First-principles data

Within PET-OMat-S (machine-learned potential), HfTi3C2Se2 (P3m1) is found to have a lowest optical phonon at the zone centre (negative if imaginary) of 98.82 cm⁻¹.
Within MACE-MPA-0 (machine-learned potential), Sc₂BC₂ (I4/mmm) (+1.5% biaxial strain parallel to (001), zero out-of-plane strain) is found to have a lowest optical phonon at the zone centre (negative if imaginary) of 194.7 cm⁻¹.
Within PET-OMAD-S (machine-learned potential), ZnIn₄S₃ (P2/c) is found to have a lowest optical phonon at the zone centre (negative if imaginary) of 35.18 cm⁻¹.
Within SevenNet-0 (machine-learned potential), AlMn₅Ti₆ (Immm) is found to have a lowest optical phonon at the zone centre (negative if imaginary) of 103.9 cm⁻¹.
Hg7Se6Te (R3m) was studied in Stillinger-Weber (force field), where its lowest optical phonon at the zone centre (negative if imaginary) equals 18.18 cm⁻¹.
Within MACE-MPA-0 (machine-learned potential), ZnMg₂GeO₄ (C2/m) is found to have a lowest optical phonon at the zone centre (negative if imaginary) of -103.7 cm⁻¹.
AlCr₂YO₆ (R3) was studied in MACE-MPA-0+D3(BJ) (machine-learned potential), where its lowest optical phonon at the zone centre (negative if imaginary) equals 160.3 cm⁻¹.
Within MACE-MPA-0 (machine-learned potential), Be₄CsSb₃ (P4/mmm) is found to have a lowest optical phonon at the zone centre (negative if imaginary) of -68.40 cm⁻¹.
Within PBEsol, InGaB2N4 (P3m1) is found to have a lowest optical phonon at the zone centre (negative if imaginary) of 68.92 cm⁻¹, an onset of strong absorption (10 per μm) of 3.002 eV, a reflectance at 589 nm of 20.30 %, a refractive index at 589 nm of 2.622, an extinction coefficient at 589 nm of 0.204 and a refractive index at 193 nm of 2.723.
Re3Si (Fm-3m) was studied in HISS, where its lowest optical phonon at the zone centre (negative if imaginary) equals 132.9 cm⁻¹.
Within PET-OMat-S (machine-learned potential), W2MoCo2Si4 (P3m1) is found to have a lowest optical phonon at the zone centre (negative if imaginary) of 48.52 cm⁻¹.
Li₂SrSe₂ (I4₁/amd) was studied in SevenNet-0+D3(BJ) (machine-learned potential), where its lowest optical phonon at the zone centre (negative if imaginary) equals -143.5 cm⁻¹.
Within LDA, 1T-HfSe2 (P-3m1) is found to have a lowest optical phonon at the zone centre (negative if imaginary) of 103.6 cm⁻¹.
Within r2SCAN, FeRh4ZnPb2 (P4/mmm) is found to have a lowest optical phonon at the zone centre (negative if imaginary) of 80.63 cm⁻¹.
CrBaPO₆ (P312) was studied in MACE-MPA-0 (machine-learned potential), where its lowest optical phonon at the zone centre (negative if imaginary) equals 93.18 cm⁻¹.
CoZn₂Nb (P4/mmm) was studied in SevenNet-0 (machine-learned potential), where its lowest optical phonon at the zone centre (negative if imaginary) equals 68.71 cm⁻¹.